DFT-PBEsol run on Cs3Sn2PbBr9 (space group P-3m1) finished: alloy formation enthalpy from the Pm-3m parent compounds CsPbBr3 and CsSnBr3 = 0.790 meV atom⁻¹